Simulation summary

formula; space group; case; method; remark; result
reaction 3 Rh(CH2CHCH2)3(g) + 4/3 Si3H8(g) → Rh3Si4(s) + 9 CH3CHCH2(g) + 5/6 H2(g); -; -; RPBE//rev-vdW-DF2; this method missed its lab check, putting depositions too far uphill; "electronic energy of reaction -12.25 eV; Gibbs reaction energy at 200 °C, all gases at 1 bar each -16.09 eV; Gibbs reaction energy at 300 °C, all gases at 1 bar each -16.97 eV; Gibbs reaction energy at 400 °C, all gases at 1 bar each -17.83 eV"
a shorted capacitor of polar (Pca21) Hf0.5Zr0.5O2 (001) between Si-ended CoSi2(001) electrodes; -; 8 cation planes thick, ordered alloy, fluorite-type CoSi2 strained to fit the film, abrupt single-domain model, polarization counted from cubic fluorite, with 1 O removed for each outermost cation at its top interface, polarized away from the top interface; RPBE on r²SCAN+rVV10 geometries; "not checked against measurements; the electrode is strained by up to 5.1%"; top-interface n-type SBH change from its stoichiometric value -0.03 eV
β-Si3N4(0001) with 6.0 OH and 6.0 NH per nm²; -; bis(ethylcyclopentadienyl)ruthenium adsorbed, 1.50 nm² cell; r²SCAN+rVV10; "not checked against measurements; the slab has a lower form"; adsorption energy of the intact molecule, negative when bound -0.90 eV
gaseous CS; -; name: carbon monosulfide; ωB97M-V//ωB97X-D3(BJ); -; "weight of C-centered 2p orbitals in the relaxed anion's excess-electron orbital 63 %; weight of S-centered 3p orbitals in the relaxed anion's excess-electron orbital 30 %; fraction of the relaxed anion's excess-electron orbital outside the occupied free-atom shells 7 %; rms radius of the anion orbital holding the extra electron after geometry relaxation 1.8 Å"
reaction MoOS2(g) + e⁻ → MoOS(g) + S⁻(g); -; -; PBE0-D3(BJ)//ωB97X-D3(BJ); not checked against measurements; thermodynamic threshold (T = 0 K) 2.04 eV
adsorbate-free Co (0001) facet; -; "Al atom (in AlCl; bonded to Cl, and to 3 Co of the surface) of reacted AlCl3 (split into AlCl (on Co) and 2 × Cl (on Co)), adsorbed at an areal density of 1.19/nm²"; r²SCAN on r²SCAN+rVV10 geometries; other products may be lower; "ground-state Bader charge of Al 1.70 e; Bader atomic charge q(Al) in the core-hole final state, hole charge counted 0.75 e; change in adsorbate Bader electron population from the ground state to the core-hole state (overestimates electron transfer) 1.83"
isolated system of one neutral cobalt atom and one neutral yttrium atom; -; lowest state found, V(r)/(Z_1Z_2e²/4πε_0r); scalar-relativistic r²SCAN; "not checked against measurements; r2SCAN's free Co atom has a configuration that isn't the lowest in CCSD(T)"; "screening function at r = 0.9 Å 0.00990; screening function at r = 1 Å 0.00642; screening function at r = 1.1 Å 0.00414; screening function at r = 1.2 Å 0.00258; screening function at r = 1.3 Å 0.00151; screening function at r = 1.4 Å 0.000791"
GaN; -; interstitial N, charge +1, spin 1, about Cs symmetry, nucleus: Ga with 4 N at 1.90 to 1.96 Å, 1.96 Å from the atom with the most spin; HSE06; the isotropic part lacks core polarization; "⁶⁹Ga isotropic hyperfine coupling 50.5 MHz; dipolar hyperfine coupling T(⁶⁹Ga) (A∥ = A_iso + 2T) 11.5 MHz"
amorphous InGaZnO4 of low density (5.24 g/cm³); -; "O atom (bonded to 1 In, 1 Ga and 2 Zn; 2.42 Å from the defect) at an O vacancy holding two H (charge 0; as two H on metals; the missing O was bonded to 2 Ga and 1 Zn; nearest metals Zn at 1.7 Å, Ga at 2.0 Å, Ga at 2.7 Å, Zn at 2.8 Å and Zn at 3.5 Å)"; HSE06 on r²SCAN geometries; "such values missed their lab check; a learned potential made the glass; includes a lasting rearrangement of the glass"; C_Q (e²qQ/h) of ¹⁷O 1.26 MHz
the aqueous equilibrium [Ga(H2O)6]³⁺ + C2H3N3 ⇌ [Ga(C2H3N3)(H2O)5]³⁺ + H2O; -; ligand, in any protonation state: 1,2,4-triazole; PBE0-D3(BJ)/SMD//B3LYP-D4 with 12 explicit outer waters; "the same calculation in ωB97M-V/SMD missed its lab check; the method's mean absolute error on like measurements is 2.2 log units"; log10 of the stability constant at 25 °C 3.7
missing O atom near the interface of amorphous Al2O3 with amorphous In3GaZn2O8; -; 2.8 Å from interface 2 in a-In3GaZn2O8, coordinated by 1 Ga, 1 In and 1 Zn; TASK; "one site in one model; a metastable level in HSE06; the glass itself may hold the carrier; includes a wider rearrangement of the stack; not converged with the cell's size; the same calculation in HSE06 missed its lab check"; Et − Ev (+1/0), a-In3GaZn2O8 1.52 eV
Si2N2O; Cmc2_1; pair made of a F substitutional on O and a B substitutional on Si, defect charge of 0; r2SCAN; -; Bader partial charge q on one oxygen atom lying 4.2 Å from the defect center -1.64 e